We ran r2SCAN meta-GGA on polar orthorhombic (Pca21) HfO2 with Y on 6.25% of the cation sites and compensating vacancies on 1.56% of the O sites ((111) film at -2% biaxial strain, one quasi-random Hf30Y2O63 cell, lowest unconstrained path found for polarization reversal in 32 formula units) (remark: not checked against measurements) and found that its switching barrier is 36.5 meV per formula unit.
We ran r²SCAN+rVV10 on vacancy-compensated Al-doped Pca2₁ HfO2, Al on 12.5% of cation sites and vacancies on 3.12% of O sites ((001) thin film, in-plane biaxial strain -2%, one Hf28Al4O62 quasirandom supercell, homogeneous ferroelectric switching along the Pbcm path in which O²⁻ penetrates the cation planes) (remark: not checked against measurements; a more distorted form of the stress-free polar phase is lower) and found that its switching barrier is 158.1 meV per formula unit, its energy of the reversed state relative to the start, with the dopants left in place is 10.2 meV per formula unit and its spontaneous polarization (half the charge switched along c) is 82.9 μC/cm².
When polar orthorhombic (Pca21) ZrO2 with S on 1.56% of the anion sites (stress-free conditions, Zr32O63S computational cell, concerted polarization reversal of the whole cell via the tetragonal state) is calculated with DFT (PBEsol) (remark: not checked against measurements; probably an upper bound), the switching barrier is 49.3 meV per formula unit.
We ran DFT-LDA on vacancy-compensated La-doped Pca2₁ HfO2, La on 6.25% of cation sites and vacancies on 1.56% of O sites (-2% biaxially strained (001) film, disorder represented by a single Hf30La2O63 SQS, concerted polarization flip along the tetragonal pathway) (remark: not checked against measurements; the tetragonal structure is distorted) and found that its switching barrier is 67.4 meV per formula unit, its energy of the reversed state relative to the start, with the dopants left in place is 48.1 meV per formula unit and its spontaneous polarization (half the charge switched along c) is 53.7 μC/cm².
We ran r²SCAN+rVV10 on gallium- and yttrium-codoped wurtzite AlN, with 4.17% and 4.17% of cation sites occupied, respectively (zero stress, single Al44Ga2Y2N48 SQS, homogeneous polarization switching via the nonpolar h-BN-like phase) (remark: not checked against measurements) and found that its switching barrier is 237.1 meV per formula unit and its energy of the reversed state relative to the start, with the dopants left in place is 0.8 meV per formula unit.
When vacancy-compensated Ca-doped Pca2₁ HfO2, Ca on 6.25% of cation sites and vacancies on 3.12% of O sites ((111) epitaxial film, biaxial strain of 0%, alloy modelled by one Hf30Ca2O62 SQS, spatially uniform switching where the spacer layers turn polar and the polar layers turn into spacers) is calculated with HSE06 on r²SCAN+rVV10 geometries (remark: not checked against measurements), the switching barrier is 64.9 meV per formula unit.
We ran r²SCAN+rVV10 on polar orthorhombic (Pca21) HfO2 with Y on 3.12% of the cation sites and P on 3.12% of the cation sites (stress-free, one quasi-random Hf30YPO64 cell, lowest unconstrained path found for polarization reversal in 32 formula units) (remark: not checked against measurements; its saddle is one of uniform reversal) and found that its switching barrier is 22.9 meV per formula unit.
When vacancy-compensated Er-doped Pca2₁ HfO2, Er on 6.25% of cation sites and vacancies on 1.56% of O sites ((111) film, in-plane biaxial strain +2%, a single quasi-random Hf30Er2O63 configuration, best (lowest) unconstrained path found for reversing P in 32 f.u.) is calculated with r²SCAN+rVV10 (remark: not checked against measurements; the saddle is unconfirmed), the switching barrier is 28.6 meV per formula unit.
When magnesium- and zirconium-codoped wurtzite AlN, with 16.7% and 16.7% of cation sites occupied, respectively ((0001) film, in-plane biaxial strain +2%, a single quasi-random Al32Mg8Zr8N48 configuration, best (lowest) unconstrained path found for reversing P in 48 f.u.) is calculated with r²SCAN+rVV10 (remark: not checked against measurements), the switching barrier is 52.0 meV per formula unit.
When polar orthorhombic (Pca21) Hf0.75Zr0.25O2 with Ti on 6.25% of the cation sites (stress-free, one quasi-random Hf23Zr7Ti2O64 cell, uniform polarization reversal with oxygen crossing the cation planes, through Pbcm) is calculated with DFT-LDA (remark: not checked against measurements), the switching barrier is 141.9 meV per formula unit, the energy of the reversed state relative to the start, with the dopants left in place is -0.3 meV per formula unit and the spontaneous polarization (half the charge switched along c) is 67.3 μC/cm².
We ran DFT (PBEsol) on wurtzite ZnS with Mg on 4.17% of the cation sites (stress-free, one quasi-random Zn46Mg2S48 cell, uniform polarization reversal through the layered hexagonal structure) (remark: not checked against measurements) and found that its switching barrier is 327.1 meV per formula unit and its energy of the reversed state relative to the start, with the dopants left in place is 0.0 meV per formula unit.
We ran r²SCAN+rVV10 on wurtzite AlN doped with Si (6.25% of cation sites), charge-compensated by cation vacancies (2.08% of cation sites) (ε = -3% (biaxial), (0001) film, Al44Si3N48 SQS supercell, collective wurtzite-to-wurtzite inversion via the layered-hexagonal geometry) (remark: not checked against measurements) and found that its switching barrier is 638.6 meV per formula unit, its energy of the reversed state relative to the start, with the dopants left in place is -0.2 meV per formula unit and its spontaneous polarization (half the charge switched along c) is 151.5 μC/cm².